Computed values

compound  symmetry  method  energy of formation [eV/atom]
Ta2WB6  R-3m, no. 166  r²SCAN  -0.47